According to DFT-LDA, Mo3Se2S2Te2 [Cm] has a calculated VBM–CBM gap of 0.66 eV.
According to WC, La2Pt2O7 [Fd-3m] has a calculated VBM–CBM gap of 0.88 eV.
According to hybrid DFT (HSE06), K6O2ClBr [Cmmm] has a calculated VBM–CBM gap of 2.24 eV.
At the hybrid DFT (HSE06) level, carbon dioxide [P4_2/mnm] (pressure: 6 GPa) shows a calculated VBM–CBM gap of 8.47 eV.
According to RS-DDH, NaCdI3 [R-3] (-1% biaxial strain in the (0001) plane) has a calculated VBM–CBM gap of 3.79 eV.
According to hybrid DFT (HSE06), K2SBr3F3 [Fmm2] has a calculated VBM–CBM gap of 2.62 eV.
According to hybrid DFT (HSE06), La2NiHfO6 [R-3] (remark: not the ground state) has a calculated VBM–CBM gap of 5.10 eV.
At the hybrid DFT (HSE06) level, Mn2CoInN [P4/mmm] (-1% equibiaxial strain in (001)) shows a calculated VBM–CBM gap of 0.00 eV.
At the GW (G0W0 from HSE06) level, bcc SF6 [Im-3m] shows a calculated VBM–CBM gap of 13.38 eV.
At the rVV10 level, SnH3BrClF [Pnma] shows a calculated VBM–CBM gap of 2.32 eV.
At the PBE0 level, C8H6S2 [P2_1/c] shows a calculated VBM–CBM gap of 4.10 eV.
At the DFT-LDA level, infinite-layer LaNiO2 (uniaxially strained by +1.6% along [001]) shows a calculated VBM–CBM gap of 0.00 eV.
According to hybrid DFT (HSE06), Sc2HfZr3Zn6 [I4mm] (-2% biaxial strain in the (001) plane) has a calculated VBM–CBM gap of 0.00 eV.
According to revPBE0, Tl3TeO3F3 [R3] has a calculated VBM–CBM gap of 4.66 eV.
At the rev-vdW-DF2 level, β-vanadium pentoxide [P2_1/m] (+1% equibiaxial strain in (001)) shows a calculated VBM–CBM gap of 1.35 eV. As measured, unstrained V2O5 (orthorhombic, Pmmn) has a band gap of 2.24 eV (semiconducting state, below transition temperature).
At the evGW0@r²SCAN level, Ca2Ti2S3O3 [Fmm2] shows a calculated VBM–CBM gap of 2.17 eV.
At the optB86b-vdW level, PbTi2RuO6 [Fm-3m] (pressure: 8 GPa) shows a calculated VBM–CBM gap of 0.00 eV.
At the DD-r²SCANH level, Y2C3N6 [R-3c] (+3.6% equibiaxial strain in (0001)) shows a calculated VBM–CBM gap of 6.32 eV.
At the hybrid DFT (HSE06) level, HfTiMo2O10 [P-1] (lattice fixed to that of HfZrMo2O10) shows a calculated VBM–CBM gap of 3.69 eV.
According to DFT (r2SCAN), Mg2HgZn2Te5 [I-4m2] has a calculated VBM–CBM gap of 1.42 eV.
At the HISS level, ordered LaGe0.25Si0.75 [Pmm2] shows a calculated VBM–CBM gap of 0.00 eV.
According to hybrid DFT (HSE06), BaSrCuO2F2 [Cmcm] has a calculated VBM–CBM gap of 0.00 eV.
According to hybrid DFT (HSE06), In2BiSb [P2_1/m] (+1.5% equibiaxial strain in (100)) has a calculated VBM–CBM gap of 0.00 eV.
According to PBEsol+DMFT, FeBiO4 [I4_1/a] (pressure: 3 GPa) has a calculated VBM–CBM gap of 0.00 eV.